r2SCAN+D3(BJ) run on AgNCO (P2_1/m), 3 GPa finished: maximum first-shell bond length around carbon = 1.196 Å, relative change in volume ΔV/V0 = -8.697 %
r2SCAN meta-GGA run on AuSn3Nb8C4 (Imm2), 3 GPa finished: maximum first-shell bond length around carbon = 2.201 Å, relative change in volume ΔV/V0 = -1.633 %
HSE06+D3 run on C2Cl4N3P (Cmcm) finished: maximum first-shell bond length around carbon = 1.332 Å
HSE06+D3 run on C8H7ClO2Ru (P-1) finished: maximum first-shell bond length around carbon = 1.483 Å
HSE06+D3 run on C20H14N4 (P-1), 1.5 GPa finished: maximum first-shell bond length around carbon = 1.433 Å, relative change in volume ΔV/V0 = -9.841 %
rVV10 run on C4H4I2ZnN2 (Imma), 6 GPa finished: maximum first-shell bond length around carbon = 1.084 Å, relative change in volume ΔV/V0 = -16.45 %
HSE06+D3 run on C6H6N2O4S (Cc), at 4.5 GPa finished: maximum first-shell bond length around carbon = 1.440 Å, relative change in volume ΔV/V0 = -14.97 %
r2SCAN meta-GGA run on Ti10B5CSi4 (Pm), -0.5% strain applied along the [100] axis finished: maximum first-shell bond length around carbon = 2.216 Å, average transverse strain = 0.155 %
r2SCAN+D3(BJ) run on C28H24N2O4S4 (P-1) finished: maximum first-shell bond length around carbon = 1.484 Å
HSE06+D3 run on C12H14N4O2 (P2_1/c), 6 GPa finished: maximum first-shell bond length around carbon = 1.442 Å, relative change in volume ΔV/V0 = -18.95 %
r2SCAN meta-GGA run on Si2C3 (C2/m), +1% strain applied along the [100] axis finished: maximum first-shell bond length around carbon = 1.936 Å, average transverse strain = -0.136 %
r2SCAN+D3(BJ) run on C12H16Cl4N2O6Pt (P-1) finished: maximum first-shell bond length around carbon = 1.492 Å
HSE06+D3 run on carbon ditelluride (Pbcn), (001) plane strained biaxially by +1.6% finished: maximum first-shell bond length around carbon = 1.895 Å, perpendicular strain ε⊥ along the (001) normal = -1.241 %
HSE06+D3 run on C19H14F6N2 (P-1), 0.5 GPa finished: maximum first-shell bond length around carbon = 1.508 Å, relative change in volume ΔV/V0 = -4.159 %